formula; space group; theory; result
Ni5CrO4(BO3)2; Pmc21; r²SCAN+U; "bare plasma frequency ω_pl 0.28 eV; Fermi-surface rms average of v_F 1.03 ×10⁵ m/s; product of electrical resistivity ρ and carrier mean free path λ 701 ×10⁻¹⁶ Ω m²; minimum unscreened plasma frequency 0.23 eV; max. plasma freq. 0.34 eV; resistivity–mean free path product along the best axis 515 ×10⁻¹⁶ Ω m²"
ThMn12-type ZrFe12; I4/mmm; r²SCAN; "bare plasma frequency ω_pl 3.82 eV; Fermi-surface rms average of v_F 3.58 ×10⁵ m/s; product of electrical resistivity ρ and carrier mean free path λ 15.6 ×10⁻¹⁶ Ω m²; minimum unscreened plasma frequency 3.69 eV; max. plasma freq. 4.06 eV; resistivity–mean free path product along the best axis 12.9 ×10⁻¹⁶ Ω m²"
SrPd4In; F-43m; r²SCAN; "bare plasma frequency ω_pl 3.89 eV; Fermi-surface rms average of v_F 4.94 ×10⁵ m/s; product of electrical resistivity ρ and carrier mean free path λ 16.6 ×10⁻¹⁶ Ω m²"
YMgZn17; R3m, #160; r²SCAN; "bare plasma frequency ω_pl 4.23 eV; Fermi-surface rms average of v_F 6.97 ×10⁵ m/s; product of electrical resistivity ρ and carrier mean free path λ 20.1 ×10⁻¹⁶ Ω m²; minimum unscreened plasma frequency 4.12 eV; max. plasma freq. 4.29 eV; resistivity–mean free path product along the best axis 19.7 ×10⁻¹⁶ Ω m²"
HfIrPdIn; F-43m, #216; r²SCAN; "bare plasma frequency ω_pl 5.03 eV; Fermi-surface rms average of v_F 5.35 ×10⁵ m/s; product of electrical resistivity ρ and carrier mean free path λ 11.6 ×10⁻¹⁶ Ω m²"
CeNdN2; R-3m; r²SCAN; "bare plasma frequency ω_pl 2.38 eV; Fermi-surface rms average of v_F 2.60 ×10⁵ m/s; product of electrical resistivity ρ and carrier mean free path λ 26.5 ×10⁻¹⁶ Ω m²; minimum unscreened plasma frequency 1.89 eV; max. plasma freq. 2.59 eV; resistivity–mean free path product along the best axis 22.7 ×10⁻¹⁶ Ω m²"
MgZr6In; P4/mmm, #123; r²SCAN; "bare plasma frequency ω_pl 2.89 eV; Fermi-surface rms average of v_F 2.73 ×10⁵ m/s; product of electrical resistivity ρ and carrier mean free path λ 17.6 ×10⁻¹⁶ Ω m²; minimum unscreened plasma frequency 2.84 eV; max. plasma freq. 2.91 eV; resistivity–mean free path product along the best axis 17.2 ×10⁻¹⁶ Ω m²"
La4SiTe2S; P2/m, #10; r²SCAN+rVV10; "bare plasma frequency ω_pl 3.08 eV; Fermi-surface rms average of v_F 5.04 ×10⁵ m/s; product of electrical resistivity ρ and carrier mean free path λ 27.5 ×10⁻¹⁶ Ω m²; minimum unscreened plasma frequency 2.48 eV; max. plasma freq. 3.55 eV; resistivity–mean free path product along the best axis 21.4 ×10⁻¹⁶ Ω m²"